ordered Hf0.5Ti0.5Sn [#123], same cell size and shape as HfTiAl2
functional: r²SCAN
basal-plane resistivity scaling figure of merit (ρ0λ): 11.49 10⁻¹⁶ Ω m²
out-of-plane (c-axis) ρλ product: 12.36 10⁻¹⁶ Ω m²

RbSnInBr5Cl [P1]
functional: PBEsol
formation enthalpy: -1.19 eV per atom